When TiHf₃O₈ (C222, orthorhombic) (biaxially strained by +2% in the (001) plane) is calculated with MACE-MPA-0+D3(BJ) (machine-learned potential), the strain energy Es is 6.516 meV per atom and the half-trace of the in-plane stress tensor (compression negative) is 3.860 GPa.
When Al₂AgCo (P4/mmm, tetragonal) (under uniaxial strain of -1% in the [001] direction) is calculated with MACE-MPA-0 (machine-learned potential), the strain energy Es is 0.258 meV per atom and the uniaxial tensile stress (negative in compression) is -0.610 GPa.
We ran MACE-MPA-0 (machine-learned potential) on Ti3Nb2N5 (R-3m) (+1.2% shear strain between [11-20] and [0001]) and found that its strain energy Es is 0.889 meV per atom and its shearing stress is 2.362 GPa.
We ran DFT (PBEsol) on PtNi (P-6m2, hexagonal) (under uniaxial strain of +1.2% in the [0001] direction) (remark: doubtful) and found that its strain energy Es is 1.527 meV per atom.